DFT results

- Mn2Pd8As (Immm): r2SCAN E_form -0.35 eV/atom
- gamma′-TaCo3: r2SCAN intensity reflection coefficient at 450 nm 63 %, intensity reflection coefficient at 550 nm 64 %, intensity reflection coefficient at 633 nm 61 %, intensity reflection coefficient at 650 nm 60 %
- HfAs2O7 (P2_1/c): r2SCAN energy above the ground-state hull 0.0 meV atom⁻¹, cohesive energy of the solid 5.28 eV/atom, ρ 4.68 g/cc, ΔEf with SOC -2.075 eV/atom
- BaAu3Al (Immm): r2SCAN resistivity × MFP, worst axis 27.6 ×10⁻¹⁶ Ω m²
- LaCoGa (P2_1/c): r2SCAN 400–700 nm absorption cross section per volume of a sphere in water in the small-particle limit 13 μm²/μm³, 700–1350 nm absorption cross section per volume of a sphere in water in the small-particle limit 5.4 μm²/μm³
- NaAmS2 (R-3m): r2SCAN resistivity × MFP, worst axis 103 ×10⁻¹⁶ Ω m², spin polarization P of the electric current 100 %
- La3PdZn2 (P4/mmm): r2SCAN EFG Vzz (Pd) -2.23 ×10²¹ V/m², electric field gradient asymmetry η at the palladium nucleus 0.00, absolute value of the nuclear quadrupole coupling constant of palladium 35.6 MHz, maximum palladium nuclear quadrupole resonance (NQR) frequency 10.7 MHz, EFG Vzz (Zn) 0.83 ×10²¹ V/m², electric field gradient asymmetry η at the zinc nucleus 0.00
- Hf3RhIr2Al3 (P-62m): r2SCAN imaginary part of the interband dielectric function at 0.5 eV 81, imaginary part of the interband dielectric function at 0.75 eV 36, imaginary part of the interband dielectric function at 1 eV 18, imaginary part of the interband dielectric function at 1.25 eV 14, imaginary part of the interband dielectric function at 1.5 eV 13, imaginary part of the interband dielectric function at 2 eV 20